amorphous In-Ga-Zn oxide (In:Ga:Zn = 1:3:6), O atom (bonded to 1 In, 1 Ga and 2 Zn at 1.94 to 2.20 Å), defect-free, quenched sample 8 by HSE06 on r²SCAN geometries (remark: such values missed their lab check; a learned potential made the glass) -> C_Q(¹⁷O) 1.92 MHz
In$_2$O$_3$ in the amorphous state, O atom (bonded to 4 In; 3.04 Å from the defect) at an O vacancy holding one H (charge +1; as H on metal; the missing O was bonded to 4 In; nearest metals In at 2.3 Å, In at 2.4 Å, In at 2.5 Å, In at 2.5 Å and In at 3.0 Å) by DFT-r2SCAN (remark: such values missed their lab check; a learned potential made the glass) -> C_Q(¹⁷O) 0.64 MHz, η$_Q$ 0.33
amorphous In-Ga oxide (In:Ga = 3:1), O atom (bonded to 2 In and 1 Ga at 1.86 to 2.16 Å), defect-free, quenched sample 7 by HSE06 on r²SCAN geometries (remark: such values missed their lab check; a learned potential made the glass) -> C_Q(¹⁷O) 4.76 MHz
amorphous oxide with a metal composition of In:Ga:Zn = 5:1:6, O atom (bonded to 1 In and 3 Zn at 1.90 to 2.32 Å), defect-free quenched configuration #5 by HSE06 on r²SCAN geometries (remark: such values missed their lab check; a learned potential made the glass) -> C_Q(¹⁷O) -2.12 MHz